A neutral Br vacancy in Fr2LaAgBr6 (Fm-3m) (40-atom cell) was studied in HISS, where its calculated largest spacing between adjacent energy levels near the Fermi level equals 2.074 eV, its calculated HOMO-LUMO gap equals 1.523 eV, its total spin magnetic moment of the cell equals 1 μ_B and its maximum local spin moment equals 0.336 μ_B. Within DFT (LDA), ScTiCu4GaAl (P4/mmm) is found to have a near-Fermi-level density of states (DOS, window half-width ≈ 0.4 eV) of 0.322 states/eV per atom. The point defect C(N) (site 2 of 3) in alpha-triphosphorus pentanitride (C2/c) (substituted fraction x = 1/20) was studied in MACE-MPA-0 (machine-learned potential), where its energy of substitution equals 3.58 eV. Within DFT-PBEsol, CsK2I3 (I4/mmm) is found to have a Voigt–Reuss–Hill shear modulus of 5.18 GPa, a Hill Young's modulus E_H of 13.45 GPa, an elastic stiffness coefficient c11 of 17.61 GPa, an elastic stiffness coefficient c12 of 12.40 GPa, an elastic stiffness coefficient c13 of 3.11 GPa and an elastic stiffness coefficient c33 of 27.13 GPa. Within DD-RSH-CAM, Gd2NCl3 (Pbcn) is found to have a calculated largest spacing between adjacent energy levels near the Fermi level of 5.168 eV, a calculated HOMO-LUMO gap of 5.168 eV and a maximum local spin moment of 6.996 μ_B. Within DFT-r2SCAN, S substituting for O in a sheet of NiO2 (1 in 24) (remark: doubtful) is found to have an E_vac − E_CBM of 6.56 eV. Within DFT-r2SCAN, a (001) slab of Zr5S2 (C2/c) (thickness t = 12.7 Å) is found to have an E_vac − E_F of 3.48 eV. The point defect Sn(Pt) in Cr3Si-type Mo3Pt (substituted fraction x = 1/8) was studied in DFT-PBEsol, where its energy of substitution equals 0.60 eV.